Computed values

r²SCAN predicts that Zr$_{2}$S (No. 194) (external pressure of 2.5 GPa) has a density of states within about 0.2 eV of the Fermi energy of 0.382 states/eV per atom.

PBEsol gives TaPt5 (C2/m) a density of states within about 0.2 eV of the Fermi energy of 0.664 states/eV per atom, a polycrystalline shear modulus in the Voigt-Reuss-Hill approximation of 107.2 GPa, an E$_{VRH}$ of 285.8 GPa, an isotropic Poisson ratio (VRH) of 0.334, a polycrystalline longitudinal elastic wave velocity v$_{l}$ of 4.526 km s⁻¹ and a transverse sound velocity v$_{t}$ of the polycrystalline aggregate of 2.261 km s⁻¹.

r²SCAN gives UCuGe (P-6m2) a density of states within about 0.2 eV of the Fermi energy of 1.321 states/eV per atom, an average v$_{F}$ of 1.258 10⁵ m/s, a spin polarization ratio near the Fermi energy of 83.85 % and a max. atomic spin moment m$_{s}$ of 2.448 μ_B.

r2SCAN+D3(BJ) gives Si$_{2}$C$_{3}$ (No. 74) (with the lattice vectors of Ge$_{2}$C$_{3}$) a density of states within about 0.2 eV of the Fermi energy of 0.267 states/eV per atom.

rMS-RPBEl predicts that Pt$_{7}$Cu (No. 225) (external pressure of 2.5 GPa) has a density of states within about 0.2 eV of the Fermi energy of 1.104 states/eV per atom.

PBEsol gives CsCl-type CoSi (Pm-3m) (+1% uniaxial strain along [111], other dimensions held) a density of states within about 0.2 eV of the Fermi energy of 0.903 states/eV per atom, an average v$_{F}$ of 2.458 10⁵ m/s, a spin polarization ratio near the Fermi energy of -55.07 %, a max. atomic spin moment m$_{s}$ of 0.486 μ_B, an E(ε) − E(0) of 0.990 meV/atom and a uniaxial stress σ (positive in tension) of 3.210 GPa.

PBEsol gives rock-salt ScN (Fm-3m) (+0.75% biaxial strain in the (110) plane) a density of states within about 0.2 eV of the Fermi energy of 0.029 states/eV per atom, an E(ε) − E(0) of 1.887 meV/atom and an average of the two in-plane principal stresses (tension taken as positive) of 3.592 GPa.

r²SCAN predicts that Ga$_{2}$SbB$_{2}$As$_{5}$ (No. 44) has a density of states within about 0.2 eV of the Fermi energy of 0.053 states/eV per atom.

SG4 gives AuCd$_{5}$Ga$_{4}$ (No. 166) (with the lattice vectors of AuZn$_{5}$Ga$_{4}$) a density of states within about 0.2 eV of the Fermi energy of 0.295 states/eV per atom.

r2SCAN+rVV10 gives Ta6NiAl (Pm-3) a density of states within about 0.2 eV of the Fermi energy of 1.268 states/eV per atom.

HSE06 predicts that MgTaAu$_{6}$ (No. 123) has a density of states within about 0.2 eV of the Fermi energy of 0.415 states/eV per atom.

mBEEF gives TiTa$_{2}$Fe$_{3}$ (No. 123) (remark: doubtful) a density of states within about 0.2 eV of the Fermi energy of 0.594 states/eV per atom, a spin polarization ratio near the Fermi energy of 57.92 % and a max. atomic spin moment m$_{s}$ of 1.461 μ_B.